{"compound": "hydroxylated monoclinic ZrO2(-111), with 4.5 bridging OH per nm²", "system": "surface O atom (bonded to 2 Zr, and to Hf of the adsorbate; 0.4 Å below the adsorbate-free surface's top heavy atom) beside the adsorbed product of the step O-H* + O-Hf(NEtMe)3* → (O)2Hf(NEtMe)2* + HNEtMe (earlier: Hf(NEtMe)4 binds at O-H and loses NEtMe as HNEtMe), coverage 0.75 per nm²", "method": "r2SCAN on r2SCAN+rVV10 geometries", "remark": "the product may have lower forms", "Bader charge of O (ground state) [e]": -1.28, "Bader charge of O (with the core hole, counting its charge) [e]": -0.79}
{"compound": "β-Si3N4(10-10) with 4.5 NH2 and 4.5 NH per nm²", "system": "O atom (bonded to N and Si of the surface) of adsorbed atomic O, coverage 0.76 per nm²", "method": "r2SCAN on r2SCAN+rVV10 geometries", "remark": "at best metastable, as a reacted form is lower; a bond of the surface opens; less sure, as electrons probably drifted into a level that the hole pulls down", "Bader charge of O (with the core hole, counting its charge) [e]": -0.60, "adsorbate's gain of Bader electrons with the core hole (which overstates the charge transfer)": 0.59}
{"compound": "monoclinic HfO2", "system": "Zr_{Hf}–Mg_{Hf} complex, charge 0, atom: O with 1 O at 1.50 Å, 1 Hf at 2.19 Å, 1 Zr at 2.22 Å and 1 Mg at 2.27 Å, 2.2 Å from the defect", "method": "r²SCAN", "Bader charge of O (ground state) [e]": -0.77, "change in the Bader charge of O (from the perfect crystal) [e]": 0.52}
{"compound": "SiO2(101) (α-cristobalite, single SiOH: 4.9 nm⁻²)", "system": "O atom (in C10H10LaO3; bonded to 2 O) of the adsorbed product of the step O-La(C5H5)2* + O3 → O-La(C5H5)(C5H5O3)* (earlier: LaCp3 binds at O-H and loses Cp as CpH), coverage 0.61 per nm²", "method": "r2SCAN on r2SCAN+rVV10 geometries", "remark": "the product may have lower forms", "Bader charge of O (ground state) [e]": -0.06}
{"compound": "hexagonal La2O3", "space_group": "P-3m1", "system": "N_{O}–Al_{La} complex, charge -1, on the O site with 4 La at 2.37 to 2.45 Å, atom: O with 1 Al at 1.82 Å and 3 La at 2.52 to 2.61 Å, 1.8 Å from the defect", "method": "r²SCAN", "Bader charge of O (ground state) [e]": -1.52, "change in the Bader charge of O (from the perfect crystal) [e]": -0.16}
{"compound": "Mo(110)/m-HfO2(010)/Mo(110) stack with 5.6 extra O atoms per nm²", "system": "O atom (bonded to 1 Hf at 1.97 Å and 2 Mo at 2.00 to 2.08 Å; 4.1 Å from the defect's centre; 1.2 Å outside the electrode's outer plane) at Al on Hf's site (3.3 Å into the monoclinic HfO2(010) from the electrode's outer plane) in a stack", "method": "r²SCAN", "remark": "one small model of the interface; atoms move off their sites", "Bader charge of O (ground state) [e]": -1.26}